First-principles data

HSE12 run on (100) orthorhombic BaMgY2O5 surface (Immm, orthorhombic), d_slab = 3.8 Å (remark: doubtful: it includes the strain energy of another functional's geometry) finished: surface energy = 1.08 J/m²
GGA-PBEsol run on tetragonal BiNbO4 (I4_1/a, tetragonal) finished: theoretical band gap = 2.79 eV [observed: BiNbO4 (phase not stated): band gap = 2.6 eV]
r²SCAN run on tetragonal Ca2LaIn9 (P4/mmm, tetragonal), mercury substituting for indium (site 4 of 4), 1 in every 18 substituted finished: lattice constant a = 4.720 Å, lattice constant c = 14.04 Å, mean distance from the doped site to its 12 nearest neighbours = 3.330 Å, change in volume per atom = -0.215 %
HSE06 run on (10-10) trigonal La2Fe3 surface (P-3m1, trigonal), d_slab = 10.5 Å (remark: doubtful: it includes the strain energy of another functional's geometry) finished: surface energy = 1.07 J/m²
r2SCAN+rVV10 run on tetragonal Y5Pd4Ga (P4/mmm, tetragonal), neutral yttrium vacancy (site 1 of 3), 40-atom simulation cell finished: density of states within about 0.4 eV of the Fermi level = 0.551 states/eV per atom
N12-SX run on (11-20) hexagonal FrPbCO3F surface (P-6m2, hexagonal), d_slab = 10.8 Å (remark: doubtful: the cells may differ in a second way, such as a distortion that only some of them made, so their differences needn't come from the stated change) finished: theoretical band gap = 4.88 eV
GGA-PBEsol run on Ta4NiP (P4/mcc), (101) surface, 7.6 Å film finished: density of states within about 0.2 eV of the Fermi level = 0.928 states/eV per atom
LDA run on hexagonal WSi2 (P6222), La substituting for W, 1 in 9 (remark: doubtful: it includes the strain energy of another functional's geometry) finished: substitution energy = 3.71 eV